compound & space group & theory & mixing enthalpy with respect to Pm$\bar{3}$m PdCu and Pm$\bar{3}$m PdAg [meV atom⁻¹] \\
\hline
trigonal Ag$_{2}$CuPd$_{3}$ & P$\bar{3}$m1 & RPA@r²SCAN & 38.41 \\